Simulation summary

| Formula | Case | Method | Remark | Isotropic N-14 hyperfine coupling constant of the atom with the largest spin density, charge state +2 [MHz] |
|---|---|---|---|---|
| O interstitial near where SiO2 meets the (1-100) face of GaN | 0.7 Å from interface 1 in the amorphous SiO2 layer, with 2 Ga and 1 Si nearest neighbors at charge +2 versus 1 Ga and 1 Si at charge -2 | hybrid DFT (HSE06) | one site in one model; the defect moves or rebonds away from this site; this method missed its lab check | 29.1 |